Q: What does PBE0-D3(BJ)//ωB97X-D3(BJ) give for the gas-phase dissociation AlH2(OtBu) → AlH2 + OtBu (remark: not checked against measurements)?
A: The bond dissociation energy at 0 K is 4.74 eV.

Q: What does HSE06 on r²SCAN geometries give for an O atom (bonded to 2 Ga and 1 Zn at 1.87 to 2.08 Å) (the lower in coupling of 2 such) in a-Ga-Zn-O (cation ratio Ga:Zn = 2:1) (quenched sample no. 1, free of defects) (remark: such values missed their lab check; a learned potential made the glass)?
A: The quadrupole coupling C_Q of ¹⁷O is 3.80 MHz.